1. brownmillerite-type GaMnSr<sub>2</sub>O<sub>5</sub>: r2SCAN+U energy offset ΔE to the next same-spin valence band 0.30 eV
2. C15H6CuN7S (Pmn21): r2SCAN+rVV10 ΔH<sub>f</sub> 0.21 eV/atom
3. CaMgAu2Ga2 (P-3m1): r²SCAN resistivity–mean free path product along the worst axis 27.5 ×10⁻¹⁶ Ω m²
4. orthorhombic Ru<sub>6</sub>Ti<sub>5</sub>Hf (No. 71): r²SCAN ΔH<sub>f</sub> -0.82 eV/atom
5. cubic Mg<sub>24</sub>Tb<sub>5</sub> (No. 217): r²SCAN ratio of absorption cross-section to particle volume for a small sphere suspended in water at wavelengths of 400 to 700 nm 15 μm²/μm³, ratio of absorption cross-section to particle volume for a small sphere suspended in water at wavelengths of 700 to 1350 nm 3.7 μm²/μm³
6. monoclinic UKRb<sub>2</sub>Br<sub>8</sub> (No. 10): r2SCAN+U net magnetic moment μ 0.08 μB/atom
7. tetragonal RhZrLa (No. 129): r²SCAN ΔH<sub>f</sub> -0.63 eV/atom
8. tetragonal Pt<sub>5</sub>GeAs (No. 123): r²SCAN stiffness matrix element C<sub>11</sub> 233 GPa, stiffness matrix element C<sub>12</sub> 208 GPa, stiffness matrix element C<sub>13</sub> 173 GPa, stiffness matrix element C<sub>33</sub> 245 GPa, stiffness matrix element C<sub>44</sub> 2.8 GPa, stiffness matrix element C<sub>66</sub> 104 GPa
9. orthorhombic Au<sub>3</sub>La<sub>2</sub>Sb (No. 25): r²SCAN V/N 25.8 Å³/atom
10. monoclinic Ga<sub>3</sub>Au<sub>2</sub>Mg<sub>2</sub> (No. 12): r²SCAN magnesium electric field gradient (V<sub>zz</sub>) -0.92 ×10²¹ V/m², η of the EFG at Mg 0.86, Mg NQCC (absolute value) 4.41 MHz, highest Mg NQR frequency 1.19 MHz
11. orthorhombic MnLi<sub>5</sub>I<sub>8</sub> (No. 65): r2SCAN+U+rVV10 mean atoms-in-molecules (AIM) charge on Li 0.91 e, mean atoms-in-molecules (AIM) charge on Mn 1.22 e, mean atoms-in-molecules (AIM) charge on I -0.72 e
12. YSc4Al5 (P4/mmm): r²SCAN resistivity–mean free path product along the worst axis 27.1 ×10⁻¹⁶ Ω m²
13. tetragonal Rh<sub>2</sub>RuHfB (No. 123): r²SCAN B NQCC (absolute value) 0.155 MHz, highest B NQR frequency 0.077 MHz
14. tetragonal InIr<sub>2</sub>B<sub>2</sub> (No. 139): r²SCAN Re ε<sub>r</sub> at 633 nm wavelength 14, Im(ε) at 633 nm 14
15. monoclinic Co<sub>4</sub>MgO<sub>8</sub> (No. 5): r2SCAN+U m<sub>h</sub>* (11° from c*) 2.8 m_0, b-axis hole effective mass 4.0 m_0, effective mass of holes at 11° to the a-axis 8.3 m_0
16. Ti2CrRu (P4/mmm), 99Ru Mössbauer spectrum: r²SCAN isomeric shift of ruthenium referred to Ru metal 0.10 mm/s, Ru Mössbauer quadrupole coupling constant e²qQ 0.09 mm/s, ruthenium electric field gradient (V<sub>zz</sub>) 1.15 ×10²¹ V/m², η of the EFG at Ru 0.00
17. rhombohedral UIn<sub>2</sub>NaCl<sub>6</sub> (No. 146): r2SCAN+U energy offset ΔE to the next same-spin valence band 0.01 eV, separation of the valence-band edges of the two spin channels 1.99 eV
18. hexagonal Ni<sub>3</sub>Sc<sub>7</sub> (No. 186): r²SCAN Fermi-level density of states 1.29 per eV per atom
19. monoclinic ZnAu<sub>3</sub>La<sub>3</sub> (No. 12): r²SCAN Zn 3d electron count per atom (filled states) 9.9, barycentre of the filled part of the Zn 3d band referenced to the Fermi energy -7.55 eV
20. monoclinic Ga<sub>2</sub>InKI<sub>4</sub> (No. 10): HSE06 calculated band gap 1.89 eV
21. Li2AcAlO4 (I-42m): r²SCAN density of states effective mass for electrons 0.46 m_0, CB effective density of states at 300 K 7.8e+18 cm^-3, energy separation to the next conduction band 0.51 eV, effective mass (holes) 1.2 m_0, density of states effective mass of holes 4.1 m_0, hole effective density of states (Nv) at 300 K 2.1e+20 cm^-3
22. tetragonal Sn<sub>2</sub>Cu<sub>2</sub>La (No. 139): r²SCAN lanthanum 5d density of states at the Fermi energy per eV per lanthanum atom 0.47, lanthanum 4f density of states at the Fermi energy per eV per lanthanum atom 0.097, copper 3d density of states at the Fermi energy per eV per copper atom 0.083, tin 5s density of states at the Fermi energy per eV per tin atom 0.027, tin 5p density of states at the Fermi energy per eV per tin atom 0.29
23. LiMnI3 (C2/m): r2SCAN+U+rVV10 mean Mn spin moment together with the spin it induces in its surroundings 5 Bohr magnetons
24. HgS (P63/m): r2SCAN+rVV10 sulfur electric field gradient (V<sub>zz</sub>) -6.65 ×10²¹ V/m², η of the EFG at S 0.49, S NQCC (absolute value) 11.2 MHz, highest S NQR frequency 5.80 MHz
25. tetragonal Al<sub>4</sub>In<sub>3</sub>AgBa<sub>2</sub> (No. 115): r²SCAN Im ε<sub>inter</sub> at ħω = 0.5 eV 50, Im ε<sub>inter</sub> at ħω = 0.75 eV 30, Im ε<sub>inter</sub> at ħω = 1 eV 24, Im ε<sub>inter</sub> at ħω = 1.25 eV 18, Im ε<sub>inter</sub> at ħω = 1.5 eV 20, Im ε<sub>inter</sub> at ħω = 2 eV 29
26. rhombohedral Al<sub>2</sub>ZnAgSc<sub>4</sub> (No. 166): r²SCAN bulk modulus 83 GPa
27. Nb4MnPt5 (P4/mmm): r²SCAN net magnetic moment μ 0.00 μB/atom
28. tetragonal Bi<sub>2</sub>Sr<sub>4</sub>O (No. 139): r2SCAN+rVV10 O NQCC (absolute value) 2.48 MHz, highest O NQR frequency 0.744 MHz
29. tetragonal Rh<sub>4</sub>WLi<sub>3</sub> (No. 139): r²SCAN NN Li–Rh separation 2.51 Å, NN W–Rh separation 2.57 Å
30. Cr5Al (Cmmm): r²SCAN aluminum site moment -0.04 Bohr magnetons
31. orthorhombic In<sub>5</sub>ZnCa<sub>6</sub> (No. 65): r²SCAN ratio of absorption cross-section to particle volume for a small sphere suspended in water at wavelengths of 400 to 700 nm 24 μm²/μm³, ratio of absorption cross-section to particle volume for a small sphere suspended in water at wavelengths of 700 to 1350 nm 6.6 μm²/μm³
32. Sr3Sc4O9 (R3): r²SCAN m<sub>e</sub>* (∥ ab) 2.0 m_0, electron effective mass along c 1.5 m_0